With r2SCAN, we obtain for Ra2OsO5(OH) (Cm, No. 8) an average partial charge on radium by Bader partitioning of 1.69 e, an average partial charge on osmium by Bader partitioning of 2.69 e, an average partial charge on oxygen by Bader partitioning of -1.10 e and an average partial charge on hydrogen by Bader partitioning of 0.56 e.
Calculations on Pt4Ag3 (Cm) with r2SCAN yield a N(E_F) with SOC of 0.74 per eV per atom.
Calculations on B2 FeRh (Pm-3m, No. 221) with r2SCAN yield a magnetic polarization J of 1.92 T and a Fermi-level spin polarization of -82 %. When it is measured, the saturation moment per atom is 1.85 μB (CsCl-type, polycrystal, 52.0 at.% Rh; high-temperature ferromagnetic phase, extrapolated to 0 K, magnetization).
Calculations on ScCo6Ge6 (P-62m, No. 189) with r2SCAN yield a Bader volume averaged over Sc sites of 10.3 Å³, a Bader volume averaged over Co sites of 11.4 Å³ and a Bader volume averaged over Ge sites of 14.7 Å³.